When a complex of a germanium atom occupying a zirconium lattice site and a silicon atom occupying a zirconium lattice site (Ge_Zr–Si_Zr) in baddeleyite (zirconium dioxide) (charge state 0) is calculated with r²SCAN (remark: such values missed their lab check, which had only other elements), the initial-state Zr 3d binding-energy shift from the perfect crystal (one atom 4.1 Å from the defect's centre) is 0.28 eV.